{"compound": "Ti3CoPd2Ge3", "space_group": "Amm2", "method": "LDA", "remark": "doubtful: it includes the strain energy of another functional's geometry", "enthalpy of mixing ΔH_mix from the P31m end members TiPdGe and TiCoGe [meV atom⁻¹]": 9.641}